Computed values

We ran r2SCAN+rVV10 on an isolated W adatom at the A-type step (square microfacet) of Mg(0001) (remark: this method missed its lab check on barriers; the adatom is metastable, as it's lower once it enters or rearranges the surface) and found that its hopping barrier along the step's foot is 0.465 eV.

We ran r2SCAN-D4/SMD//B3LYP-D4 on the cleavage of the Si-N bond in Si(OH)2F-NHSiH3 (Si3N4 cluster model) by aqueous F⁻ in the presence of NH4⁺ (3 further explicit waters, etchant at 1 mol/L, its parts already together, associative path) (remark: this method missed its lab check) and found that its Gibbs energy of the product complex relative to the separated reactants (25 °C) is -31.3 kJ/mol.

When an O atom (bonded to 2 In and 1 Ga; 3.97 Å from the defect) at an O vacancy with one H 2.3 Å away (charge -1; as H on metal; the missing O was bonded to 3 In and 1 Ga; the metals nearest to the vacant site are Ga at 1.8 Å, In at 2.1 Å, In at 2.3 Å, In at 2.7 Å and Zn at 3.0 Å) in amorphous oxide with a metal composition of In:Ga:Zn = 3:1:2 is calculated with r2SCAN (remark: such values missed their lab check; a learned potential made the glass; the structure isn't a minimum in HSE06; it may ionize in a larger cell; metals trap two of the electrons, and in HSE06 such forms are almost never as stable as charge +1), the quadrupole coupling C_Q of ¹⁷O is 4.84 MHz and the field-gradient asymmetry η is 0.12.

When interstitial N in rhombohedral Bi2Se3 [R-3m] is calculated with r2SCAN+rVV10 with HSE06 band edges (remark: a lower state may be missing; a further charge may be stable; this method missed its lab check), the lowest stable charge is -1 e.